Simulation summary

* BeZn2Se2Te [P3m1]: TASK calculated E<sub>gap</sub> 2.7 eV
* orthorhombic HfTaNbC<sub>2</sub> [Imm2, no. 44], -1% biaxial strain in the (001) plane: r²SCAN unit cell dimension a 3.185 Å, lattice parameter b 4.309 Å, unit cell dimension c 9.909 Å, ρ<sub>calc</sub> 11.63 g/cm^3, average nearest-neighbour interatomic distance 2.186 Å, distance from tantalum to the closest atom in its first coordination shell 2.163 Å
* tetragonal ordered Cd<sub>0.2</sub>Hg<sub>0.8</sub>Se [I-4, no. 82]: GGA-PBEsol enthalpy of formation -0.3 eV per atom
* cubic LaYInZn [F-43m, no. 216]: HSE single-crystal elastic constant C44 47.72 GPa, ν<sub>H</sub> 0.253, polycrystalline P-wave velocity 3.984 km s⁻¹, speed of sound (shear waves, polycrystal) 2.290 km s⁻¹, Debye characteristic temperature from elastic data 251.8 K
* tetragonal CaZnIn [I4/mmm, no. 139]: PET-OMat-S (machine-learned potential) enthalpy of formation -0.3 eV per atom
* half-Heusler TiPtGe [F-43m, no. 216], +1.6% biaxial strain in the (001) plane, other dimensions held: mBEEF strain energy 9.677 meV per atom, ⟨σ<sub>∥</sub>⟩ (tension positive) 5.684 GPa
* monoclinic La<sub>2</sub>CrMoO<sub>8</sub> [C2, no. 5], +3% uniaxial strain along [001], other dimensions held: TM net magnetic moment μ 0.2 μB per atom
* tetragonal Zn<sub>2</sub>SnSiAs<sub>4</sub> [I-42m, no. 121], +0.8% biaxial strain in the (001) plane: r²SCAN mean atomic volume 23 Å3/atom
* monoclinic ordered Si<sub>1.5</sub>Ge<sub>0.5</sub>C<sub>3</sub> [Cm, no. 8], +0.75% biaxial strain in the (100) plane: OFR2 mean atomic volume 10 Å3/atom
* RbKCa2As2 [P4mm]: TASK CBM effective mass 0.93 mₑ
* GeS2 [P41212]: HSE calculated E<sub>gap</sub> 2.9 eV [expt.: GeS2 (phase not stated): band gap = 3.4 eV]
* MoCu [Pmmn]: GGA-PBEsol D(E) averaged from about 0.2 eV below to about 0.2 eV above E<sub>F</sub> 0.625 states/eV per atom, Fermi velocity averaged over the Fermi surface 4.098 10⁵ m/s, direction-averaged Drude plasma frequency 4.996 eV, in-plane Drude plasma frequency 5.189 eV, intraband plasma energy for polarisation parallel to the c axis 4.585 eV, orientationally averaged ρλ figure of merit 10.46 10⁻¹⁶ Ω m²